Calculations on the gas-phase dissociative ionization e⁻ + Ti(NMe2)2(OH) → Ti(NMe2)2⁺ + OH + 2 e⁻ with B2GP-PLYP-D3(BJ)//ωB97X-D3(BJ) (remark: not checked against measurements) yield an E_th (thermochemical, 0 K) of 10.97 eV.
Calculations on the gas-phase dissociative ionization e⁻ + V(NEtMe)3 → V(NEtMe)2⁺ + NEtMe + 2 e⁻ with B2GP-PLYP-D3(BJ)//ωB97X-D3(BJ) (remark: not checked against measurements) yield an E_th (thermochemical, 0 K) of 8.73 eV.
Calculations on the gas-phase dissociative electron attachment e⁻ + SiCl(NH2) → SiCl + NH2⁻ with r2SCAN-D4//ωB97X-D3(BJ) (remark: not checked against measurements) yield an E_th (thermochemical, 0 K) of 3.78 eV.
Calculations on the ionizing collision of an electron with a free SiF2I molecule producing SiFI + F⁺ + 2e with PBE0-D3(BJ)//ωB97X-D3(BJ) (remark: not checked against measurements) yield an E_th (thermochemical, 0 K) of 22.09 eV.
Calculations on the gas-phase dissociative ionization e⁻ + Si(allyl)H3 → Si(allyl)H2⁺ + H + 2 e⁻ with r2SCAN-D4//ωB97X-D3(BJ) (remark: not checked against measurements) yield an E_th (thermochemical, 0 K) of 10.25 eV.
Calculations on the gas-phase dissociative ionization e⁻ + Ag(MeCp) → Ag⁺ + MeCp + 2 e⁻ with PBE0-D3(BJ)//ωB97X-D3(BJ) (remark: not checked against measurements) yield an E_th (thermochemical, 0 K) of 8.97 eV.
With r2SCAN-D4//ωB97X-D3(BJ), we obtain for the gas-phase dissociative ionization e⁻ + VO(OMe)3 → V(OMe)3⁺ + O + 2 e⁻ (remark: not checked against measurements) an E_th (thermochemical, 0 K) of 13.00 eV.
With PBE0-D3(BJ)//ωB97X-D3(BJ), we obtain for gas-phase SiH3⁺ formation via e⁻ + Ge(SiH3)3 → Ge(SiH3)2 + SiH3⁺ + 2e⁻ (remark: not checked against measurements) an E_th (thermochemical, 0 K) of 10.63 eV.
With CCSD(T)//ωB97X-D3(BJ), we obtain for the ionizing collision of an electron with a free MoO2(OH) molecule producing MoO(OH) + O⁺ + 2e (remark: not checked against measurements; a large triples correction) an E_th (thermochemical, 0 K) of 19.89 eV.
Calculations on the gas-phase dissociative ionization e⁻ + In(NMe3) → In + NMe3⁺ + 2 e⁻ with ωB97M-V//ωB97X-D3(BJ) (remark: not checked against measurements) yield an E_th (thermochemical, 0 K) of 8.06 eV.
With CCSD(T)//ωB97X-D3(BJ), we obtain for the gas-phase dissociative electron attachment e⁻ + SCl2 → SCl + Cl⁻ (remark: not checked against measurements) an E_th (thermochemical, 0 K) of -1.01 eV.
With r2SCAN-D4//ωB97X-D3(BJ), we obtain for the gas-phase dissociative electron attachment e⁻ + GeCl(OEt) → GeCl⁻ + OEt (remark: not checked against measurements; a structure keeps a stray imaginary mode) an E_th (thermochemical, 0 K) of 2.36 eV.
Calculations on the gas-phase dissociative ionization e⁻ + MoCl4(NCMe) → MoCl3(NCMe) + Cl⁺ + 2 e⁻ (NCMe: acetonitrile) with PBE0-D3(BJ)//ωB97X-D3(BJ) (remark: not checked against measurements) yield an E_th (thermochemical, 0 K) of 16.41 eV.
With B2GP-PLYP-D3(BJ)//ωB97X-D3(BJ), we obtain for the gas-phase ion-pair formation e⁻ + tBu-dad → (CH3)2CNCHCHNC(CH3)3⁺ (rearranged) + CH3⁻ + e⁻ (parent molecule: 1,4-di-tert-butyl-1,4-diazabutadiene) (remark: not checked against measurements) an E_th (thermochemical, 0 K) of 8.18 eV.
Calculations on the gas-phase dissociative electron attachment e⁻ + AlH2(SH) → AlH(SH) + H⁻ with PBE0-D3(BJ)//ωB97X-D3(BJ) (remark: not checked against measurements) yield an E_th (thermochemical, 0 K) of 2.76 eV.
With B2GP-PLYP-D3(BJ)//ωB97X-D3(BJ), we obtain for the gas-phase dissociative electron attachment e⁻ + MoCl(OEt) → MoCl + OEt⁻ (remark: not checked against measurements) an E_th (thermochemical, 0 K) of 2.09 eV.
With PBE0-D3(BJ)//ωB97X-D3(BJ), we obtain for the gas-phase dissociative electron attachment e⁻ + H2Se → SeH + H⁻ (remark: not checked against measurements) an E_th (thermochemical, 0 K) of 2.65 eV.
Calculations on the gas-phase dissociative electron attachment e⁻ + PH2(iPr) → PH(iPr)⁻ + H with ωB97M-V//ωB97X-D3(BJ) (remark: not checked against measurements) yield an E_th (thermochemical, 0 K) of 2.41 eV.
Calculations on electron-attachment-induced NH2 loss from gas-phase Ir(NH2)2 giving Ir(NH2)⁻ with ωB97M-V//ωB97X-D3(BJ) (remark: not checked against measurements) yield an E_th (thermochemical, 0 K) of 2.71 eV.
With ωB97M-V//ωB97X-D3(BJ), we obtain for the ionizing collision of an electron with a free LuOCl molecule producing LuO + Cl⁺ + 2e (remark: not checked against measurements) an E_th (thermochemical, 0 K) of 17.54 eV.
Calculations on electron-impact cracking of WO2F2 gas to WOF2⁺ + O + 2e⁻ with r2SCAN-D4//ωB97X-D3(BJ) (remark: not checked against measurements) yield an E_th (thermochemical, 0 K) of 16.42 eV.
With r2SCAN-D4//ωB97X-D3(BJ), we obtain for dissociative electron capture by gaseous ReOCl3 to give ReOCl2⁻ and atomic chlorine (remark: not checked against measurements) an E_th (thermochemical, 0 K) of 1.61 eV.
Calculations on the ionizing collision of an electron with a free POF3 molecule producing PF3 + O⁺ + 2e with CCSD(T)//ωB97X-D3(BJ) (remark: not checked against measurements) yield an E_th (thermochemical, 0 K) of 19.09 eV.
With PBE0-D3(BJ)//ωB97X-D3(BJ), we obtain for electron-impact cracking of YFCl2 gas to YFCl⁺ + Cl + 2e⁻ (remark: not checked against measurements) an E_th (thermochemical, 0 K) of 11.75 eV.